Computed values

Calculations on As<sub>2</sub>Ba<sub>2</sub>SSn<sub>2</sub> [R-3m, rhombohedral] with a learned potential, on a structure that the potential relaxed and DFT didn't yield a V<sub>MLIP</sub> (MLIP-relaxed geometry, not DFT-relaxed) of 29.61 Å3/atom, an E<sub>f</sub> (MLIP energy and geometry, not DFT-relaxed) of -1.149 eV per atom and a ML-potential decomposition energy (negative if stable, structure relaxed by the potential and not by DFT) of 10 meV per atom. With r²SCAN+rVV10, we obtain for Co<sub>2</sub>Ni<sub>2</sub>Se<sub>5</sub> [P6<sub>3</sub>/mmc, hexagonal] a magnetization M of 0.00 μB per atom. With r²SCAN, we obtain for BNTi<sub>3</sub> [C2/m, monoclinic] a magnetization M of 0.00 μB per atom. Calculations on AlO<sub>6</sub>Y<sub>3</sub> [Cmc2<sub>1</sub>, orthorhombic] with r²SCAN yield a formation energy of -3.75 eV per atom. Calculations on Ni replacing Zr (NiZr) in Al<sub>2</sub>N<sub>4</sub>ZnZr [Pc, monoclinic] with the study of a defect (r²SCAN, against HSE06's band edges) yield a ΔE<sub>f</sub> of the defect at midgap under optimal growth conditions for its formation of 3.61 eV. Calculations on La9Ir2In8 [Cmmm] with r²SCAN yield a magnetization M of 0.00 μB per atom. With r²SCAN, we obtain for NaSbSe2 [Fd-3m] an average volume per atom of 25.6 Å3/atom. With r²SCAN+U, we obtain for Al<sub>2</sub>Li<sub>2</sub>O<sub>5</sub>V [P-1, triclinic] a computed band gap E<sub>g</sub> of 3.22 eV. With r²SCAN, we obtain for C<sub>12</sub>Hf<sub>6</sub>KO<sub>6</sub>RbTi<sub>9</sub> [P-31m, trigonal] a degree of elongation of the equilibrium particle shape of 1 and a dominant facet family's share of the equilibrium crystal shape (ECS) area of 81 %. Calculations on N<sub>7</sub>Zr<sub>8</sub> (100) [Fm-3m, cubic] with r²SCAN yield a surface energy σ of 1.58 J m-2. Calculations on Li<sub>17</sub>N<sub>16</sub>Zn<sub>15</sub> (201) [Cmm2, orthorhombic] with r²SCAN yield a surface energy σ of 1.10 J m-2. Calculations on Co<sub>3</sub>Ir<sub>2</sub> [C2/m, monoclinic] with r²SCAN yield an average volume per atom of 12.5 Å3/atom. With r²SCAN+rVV10, we obtain for GaGe<sub>6</sub>In<sub>11</sub>Te<sub>36</sub> [P1, triclinic] (without spin polarization) a theoretical density of 5.22 g/cm^3 and an atomisation energy per atom of 2.86 eV per atom. Calculations on scheelite-type LuO<sub>4</sub>V [I4<sub>1</sub>/a, tetragonal] with r²SCAN+U yield a magnetization M of 0.00 μB per atom. With r²SCAN, we obtain for InTe<sub>3</sub>W<sub>3</sub> [P6<sub>3</sub>/m, hexagonal] a theoretical density of 9.37 g/cm^3, an E<sub>hull</sub> (compound itself excluded from the hull) of 99 meV per atom, an atomisation energy per atom of 4.83 eV per atom and a total density of states (TDOS) at E<sub>F</sub> of 0.06 per eV per atom. Calculations on La2MgTiO6 [P21/c] with PBEsol yield a magnetization M of 0.00 μB per atom. Calculations on BeHg<sub>3</sub>Te<sub>4</sub> [P-43m, cubic] with r²SCAN+rVV10 yield an average volume per atom of 31.2 Å3/atom. With HSE06, we obtain for Be<sub>3</sub>HgTe<sub>4</sub> [P-4m2, tetragonal] a computed band gap E<sub>g</sub> of 1.60 eV. Calculations on L12 TaCo3 [Pm-3m] with r²SCAN yield a rigidity modulus of 91 GPa and an elastic modulus of 243 GPa. With the study of doping limits (r²SCAN+rVV10, against HSE06's band edges), we obtain for MgRb<sub>2</sub>Se<sub>2</sub> [Ibam, orthorhombic] a p-type pinning energy relative to the VBM of 0.00 eV, an n-type doping limit below the conduction band minimum of -0.25 eV and a higher of the two doping limits, each measured into the gap from its band edge of 0.00 eV. With RPBE, we obtain for the (001) surface of Mn5GeB2 [I4/mcm] an adsorption energy of atomic hydrogen at the GGA-RPBE level of -0.41 eV, an adsorption energy of atomic nitrogen at the GGA-RPBE level of -1.38 eV and a RPBE adsorption energy of H relative to that of N of 0.98 eV. With r²SCAN, we obtain for As<sub>2</sub>TiW<sub>7</sub> [Pmma, orthorhombic] a rigidity modulus of 119 GPa and an elastic modulus of 281 GPa. Calculations on As<sub>2</sub>Ge<sub>5</sub>Te<sub>8</sub> [P-3m1, trigonal] with HSE06 yield a computed lowest direct bandgap of 0.36 eV. Calculations on rock-salt BaO [Fm-3m] with r²SCAN yield an electron DOS mass of 1.19 m_e, a valence-band DOS effective mass of 3.82 m_e, a minimum CB to CB+1 separation ΔE<sub>min</sub> around the CBM of 4.11 eV, a minimum directional electron effective mass of 0.51 m_e, a maximum directional electron effective mass of 0.51 m_e and a magnitude of the exchange splitting of the conduction band edge of 0.00 eV. Measurements on BaO (phase not stated) find an electron mass of 0.59 m_e (600 K, Hall mobility). With r²SCAN, we obtain for ScMg2Ni [P4mm] a rigidity modulus of 32 GPa and an elastic modulus of 81 GPa. Calculations on CdGeTeO6 [P312] with r²SCAN yield a theoretical density of 6.30 g/cm^3, an E<sub>hull</sub> (compound itself excluded from the hull) of -41 meV per atom and an atomisation energy per atom of 4.14 eV per atom. With the RPA on formation and cohesion (on r²SCAN's orbitals), we obtain for N<sub>4</sub>ThY<sub>3</sub> [R-3m, rhombohedral] a random-phase-approximation (RPA) formation energy of -1.79 eV per atom. Calculations on the (011) surface of Nd3Cu4Ge4 [Immm] with r²SCAN yield a surface energy σ of 1.23 J m-2. With BEEF-vdW, on RPBE's structures, we obtain for Al<sub>2</sub>Cu<sub>3</sub>Zn (11-20) [P-3m1, trigonal] (slab: large) a BEEF-vdW hydrogen adsorption energy E<sub>ads</sub> of 0.30 eV, an E<sub>ads</sub> of CO (BEEF-vdW) of -0.23 eV and a hydrogen adsorption energy minus CO adsorption energy calculated with the BEEF-vdW functional of 0.54 eV. With r²SCAN, we obtain for Al<sub>2</sub>Cu<sub>3</sub>Te<sub>5</sub> [Cmc2<sub>1</sub>, orthorhombic] an average volume per atom of 26.9 Å3/atom. Calculations on ordered CdSe<sub>0.25</sub>S<sub>0.75</sub> [R-3m, rhombohedral] with HSE06 yield a computed band gap E<sub>g</sub> of 0.70 eV. Calculations on Al<sub>3</sub>BC<sub>3</sub> [P6<sub>3</sub>/mmc, hexagonal] with r²SCAN yield a formation energy of -0.21 eV per atom.